DFT results

crystal; space group; theory; mean distance from the Ga site to its 12 nearest neighbours [Å]
monoclinic Ti2Rh2ZnGa; C2/m; DFT-r2SCAN; 2.763
Mn16GaGe; C2/m; DFT-r2SCAN; 2.568